formula; space group; case; method; remark; result
LaNiSn2; Cmcm; +0.8% (001) biaxial strain; PET-OMat-S (machine-learned potential); -; "strain energy 1.157 meV per atom; average in-plane stress (σxx + σyy)/2 (tensile > 0) 0.971 GPa"
Ga3B5N6Sb2; Pm; 2.5 GPa; DFT-PBEsol; -; mean density of states in a window of roughly ±0.4 eV centred on EF 0.147 states/eV per atom
Ca3Sc3Sn2TaO14; P321; 12 GPa; DFT-HSE06; -; (V − V0)/V0 -8.929 %
Ti2SnPtS8; P2/m; +1% biaxial strain in the (001) plane; GFN1-xTB (tight binding); doubtful: it relaxed to a cell whose proportions differ from the given one's by over 8%; volume 16.8 Å3/atom
Hg3SeTe2; Cm; Imm2 order; Stillinger-Weber (force field); -; volume 31.8 Å3/atom
CoAl6Ge2; P-62c; -; DFT-PBEsol; -; mean density of states in a window of roughly ±0.4 eV centred on EF 0.448 states/eV per atom
famatinite-type In3GaAs4; I-42m; -1.5% uniaxial strain along [001]; PET-OMat-S (machine-learned potential); -; volume 28.0 Å3/atom
Ti2Ta2Nb2C3; C2/m; +1.5% uniaxial deformation along [100]; DFT-r2SCAN; -; "mean density of states in a window of roughly ±0.2 eV centred on EF 0.564 states/eV per atom; strain energy 1.414 meV per atom; σ (uniaxial, tension positive) 2.137 GPa"